At the r2SCAN+rVV10 level, Zn35PtTe36 in Pmm2, orthorhombic (remark: the magnetic order is undecided) shows a net spin moment of 0.00 μB/atom.
At the r2SCAN level, sodium yttrium orthosilicate (NaYSiO4) in Pnma, orthorhombic shows a modulus of rigidity of 54 GPa and an E-modulus of 137 GPa.
According to HSE06, Al3RuO6 in R3, rhombohedral has a calculated smallest direct gap of 2.31 eV and a calculated E_g (with SOC) of 2.23 eV.
At the r2SCAN level, Mn2Co2PdSb2 in P-4m2 shows an enthalpy of formation of -0.23 eV/atom.
In experiments on CsSbSe2 (P21/c), the density is 4.92 g/cm³ (direct density measurement). According to r2SCAN, CsSbSe2 in C2/c, monoclinic has a calculated density of 4.11 g/cc, an energy relative to the most stable decomposition products of 15 meV per atom and an atomisation energy per atom of 2.90 eV/atom.
At the r2SCAN+rVV10 level, CsMn2Se3 in Cmcm, orthorhombic shows a largest local moment of 3.83 μB, a μ_0M_s of 0.00 T, an absolute spin polarisation at the Fermi level of 0.00 % and an energetic preference for ferromagnetism over the lowest-lying alternative ordering of -165 meV per magnetic atom.
At the r2SCAN level, RbKCu2Te2 in P2/m, monoclinic shows a compression modulus of 22 GPa.
At the HSE06 level, boron monoselenide (BSe) in C2/m, monoclinic shows a net spin moment of 0.00 μB/atom.
At the r2SCAN+rVV10 level, CsAgTe(210) surface in Pmma, orthorhombic shows a specific surface energy of 0.27 J/m².
According to r2SCAN, Mn2Os3Si in Immm (remark: the magnetic order is undecided) has a net spin moment of 0.00 μB/atom.
At the LAK level, chalcopyrite-type BeSiP2 shows a net spin moment of 0.00 μB/atom.
At the r2SCAN level, MgSc8(SH)6Se2S8(001) surface in C2, monoclinic shows a VBM depth below vacuum of 6.38 eV.
At the r2SCAN level, NaAc3CdO6 in R-3c, rhombohedral shows a modulus of rigidity of 47 GPa and an E-modulus of 123 GPa.
At the HSE06 level, Cu4SiTe4 in Pnma, orthorhombic shows a calculated E_g of 0.75 eV.
According to r2SCAN+rVV10, sodium bismuth sulfide (NaBiS2) in C2/c, monoclinic has a net spin moment of 0.00 μB/atom.
According to r2SCAN, VRu3Ir2 in Cmcm, orthorhombic has a calculated density of 15.03 g/cc, an energy relative to the most stable decomposition products of 2 meV per atom, an atomisation energy per atom of 6.59 eV/atom and a density of states at the Fermi level of 0.65 per eV per atom.